First-principles data

ordered Mg0.125Zn0.875O (P3m1), gap: HSE06, wavelength: 532, thickness: 500 by r2SCAN with independent particles and HSE06's gap, at 532 nm => index of refraction at λ = 532 nm (if hν is below the direct bandgap) 2.00, birefringence at 532 nm (if below the direct band gap) 0.003